DFT results

hydrogen adatom on hydrogen-precovered molybdenum (110) (11.4 × 10¹⁴ preadsorbed atoms/cm²), slab area 1.75 × 10⁻¹⁴ cm² per cell; RPBE//rev-vdW-DF2 (remark: the same calculation in rev-vdW-DF2 missed its lab check on clean surfaces; the clean surface's cell may differ in width); change in adsorbate binding energy from the clean surface (positive = weakened, negative = strengthened) 0.00 eV